[HSE06@PBE] SeTe7W4 (No. 156): theoretical minimum direct band gap = 1.065 eV
[HSEsol] Zn4S3Se (Pm): theoretical minimum direct band gap = 2.879 eV
[HSE06@PBE] HfO6SiSn (No. 3), uniaxial strain ε = +2% along [010]: theoretical minimum direct band gap = 5.218 eV
[GGA-PBE] CNNaO (No. 160), under uniaxial strain of +2.4% in the [0001] direction, other dimensions fixed: theoretical minimum direct band gap = 4.525 eV
[r²SCAN] ZrSn3S8, sheet, -2.4% biaxial strain in its plane: theoretical minimum direct band gap = 1.650 eV
[HSE] PbHgI4 (R-3m): theoretical minimum direct band gap = 2.339 eV
[HSE] Si2Sn (No. 119), (110) plane strained biaxially by -0.8%: theoretical minimum direct band gap = 0.842 eV
[HSEsol] S2Sn, free-standing 2D crystal, strained +2% along both in-plane axes: theoretical minimum direct band gap = 2.636 eV